Computed values

We ran DFT-PBEsol on a single Ti adatom on Si(111), with one CH3 on each top Si atom (unreacted with the surface) (remark: the same calculation in r2SCAN+rVV10 missed its lab check; an atom lies within the surface) and found that its atomic binding energy to the surface, referenced to the atom in vacuum (positive if bound) is 3.33 eV.
When a single Ag adatom on a free monolayer of MoS2, with one top S in 16 missing (unreacted with the surface) is calculated with r2SCAN+rVV10 (remark: this method missed its lab check), the atomic binding energy to the surface, referenced to the atom in vacuum (positive if bound) is 2.67 eV.
When an In monomer on the bare TiN(111) surface with Ti termination (unreacted with the surface) is calculated with DFT-PBEsol (remark: the same calculation in r2SCAN+rVV10 missed its lab check; the slab's magnetism may be an artefact), the atomic binding energy to the surface, referenced to the atom in vacuum (positive if bound) is 3.28 eV.
When Ta_1/α-Al₂O₃(0001) (adatom on the bare support) (unreacted with the surface) is calculated with HSE06+D3(BJ)//r2SCAN+rVV10 (remark: the same calculation in r2SCAN+rVV10 missed its lab check), the atomic binding energy to the surface, referenced to the atom in vacuum (positive if bound) is 3.67 eV.
When a single Ti adatom on α-cristobalite SiO2(101) with 4.9 single silanols per nm² (unreacted with the surface) is calculated with HSE06+D3(BJ)//r2SCAN+rVV10 (remark: the same calculation in r2SCAN+rVV10 missed its lab check), the atomic binding energy to the surface, referenced to the atom in vacuum (positive if bound) is 1.00 eV.